Computed values

* Ta₃WCr₈ (P3m1): r²SCAN V/N 13.5 Å3/atom
* SrCaB₅O₉Cl·H₂O (P1): r²SCAN shortest H–O distance 0.98 Å, shortest B–O distance 1.35 Å, shortest H–Cl distance 2.25 Å, shortest Ca–O distance 2.39 Å, shortest Sr–O distance 2.52 Å
* Pd₄Ge (P1̄): r²SCAN shortest Pd–Ge distance 2.47 Å
* YMn2Si2C (P4/mmm): r²SCAN (remark: metallic, and in good metals electrons carry most of the heat) Pugh's ductility index (B/G) 1.30, longitudinal wave speed cL 6.84 km/s, speed of sound (transverse waves) 4.21 km/s, Debye velocity 4.65 km/s, θD 577 K, minimum lattice thermal conductivity κ_min 1.5 W/m-K
* MgPd₄Sb₂ (P4/mmm): r²SCAN absorption cross section per particle volume (C_abs/V) for a small sphere immersed in water, 400 to 700 nm 28 μm²/μm³, absorption cross section per particle volume (C_abs/V) for a small sphere immersed in water, 700 to 1350 nm 5.1 μm²/μm³
* KHgAs (P63/mmc): r²SCAN+rVV10 DOS at EF with SOC 0.01 per eV per atom
* K2Pb3Br8 (C2/m): r²SCAN+rVV10 average partial charge on potassium by Bader partitioning 0.86 e, average partial charge on lead by Bader partitioning 1.20 e, average partial charge on bromine by Bader partitioning -0.66 e
* Ca₂AlWO₆ (P2₁/c): r²SCAN+U calcium electric field gradient (Vzz) -2.34 ×10²¹ V/m², quadrupole asymmetry parameter for calcium 0.50, abs(CQ) for Ca 2.31 MHz, maximum calcium nuclear quadrupole resonance (NQR) frequency 0.481 MHz, aluminum electric field gradient (Vzz) 1.63 ×10²¹ V/m², quadrupole asymmetry parameter for aluminum 0.19
* TbSnGe (Cmcm): r²SCAN CIE L* 76, CIELAB red-green coordinate a* 2, color parameter b* 3, C* (CIELAB color) 4
* K₃AsSe₄ (Pnma): r²SCAN with spin–orbit coupling SOC-induced valence-band spin splitting 0.00 meV, spin-splitting coefficient αVB 0.00 eV Å, spin splitting ΔCB 0.00 meV, spin-splitting coefficient α for conduction electrons 0.00 eV Å
* cesium magnesium phosphate (Pnma): r²SCAN bandgap pressure coefficient αP 159 meV/GPa, calculated band gap volume deformation potential -5.53 eV, calculated aV (lowest direct gap) -5.53 eV, inverse volume compressibility 34.8 GPa
* Y3MgZn4 (R-3m): r²SCAN absorptive part of the interband relative permittivity at 0.5 eV 88, absorptive part of the interband relative permittivity at 0.75 eV 31, absorptive part of the interband relative permittivity at 1 eV 21, absorptive part of the interband relative permittivity at 1.25 eV 17, absorptive part of the interband relative permittivity at 1.5 eV 16, absorptive part of the interband relative permittivity at 2 eV 19
* zinc monoarsenide (Imm2): r²SCAN ΔHf -0.13 eV atom⁻¹
* BiIn₂GaS₆ (C2/c): r²SCAN+rVV10 energy above the ground-state hull 92 meV per atom, cohesive energy Ec 3.56 eV atom⁻¹, ρ 4.66 g/cm³, DFT+SOC formation energy -0.590 eV atom⁻¹
* CaAu₂Sb (Pmmm): r²SCAN ΔHf -0.60 eV atom⁻¹
* EuZnOSe (P6₃mc): r²SCAN μ_0M_s 1.01 T, spin polarisation P(EF) 88 %
* Y2Ge5 (Pmmn): r²SCAN maximum ρλ over the transport axes 106 ×10⁻¹⁶ Ω m²
* Y₃Au₂In₉ (Immm): r²SCAN In–In nearest-neighbor distance 2.83 Å, shortest Au–In distance 2.89 Å, shortest Y–Au distance 3.19 Å, shortest Y–In distance 3.25 Å
* C₆H₁₄F₄N₂O₂Zr (P1̄): r²SCAN+rVV10 V/N 8.7 Å3/atom
* ZnMo₂O₄ (P1̄): r²SCAN+U average partial charge on zinc by Bader partitioning 0.68 e, average partial charge on molybdenum by Bader partitioning 2.15 e, average partial charge on oxygen by Bader partitioning -1.25 e
* La3SnSi (Cmmm): r²SCAN B0 53 GPa
* Sc3Se3S (I4132): r²SCAN average volume of scandium atoms by Bader partitioning 10.8 Å3, average volume of selenium atoms by Bader partitioning 31.9 Å3, average volume of sulfur atoms by Bader partitioning 26.2 Å3
* Sr3Au4Sb2 (C2/m): r²SCAN+rVV10 G-modulus 28.2 GPa, Young's modulus of elasticity 73.0 GPa, Poisson's ratio σ 0.29, ρ 8.95 g/cm³, inverse volume compressibility 53.7 GPa, universal anisotropy index (5G_V/GR + KV/KR − 6) 0.46
* Sr₂Pt₄ZnGe₃ (P4̄m2): r²SCAN V/N 19.6 Å3/atom